r²SCAN molecular dynamics predicts that one impact of a neutral 25 eV Xe atom on clean Si(100) surface with the p(2×2) buckled-dimer reconstruction (θ = 0° from the surface normal, impact parameter b = 1.79 Å (Si, top layer) and 0.84 Å (Si, depth 1.4 Å), T_slab = 0 K, depth = 0 at the topmost host atom, negative above) (remark: one trajectory, not a mean) has a rise in potential energy 64.5 fs into the simulation of 6.41 eV, a rise in potential energy 70.3 fs into the simulation of 6.89 eV, a rise in potential energy 223.3 fs into the simulation of 18.29 eV, a rise in potential energy 433.3 fs into the simulation of 13.56 eV, a rise in potential energy 601.3 fs into the simulation of 10.67 eV and a rise in potential energy 787.3 fs into the simulation of 7.85 eV.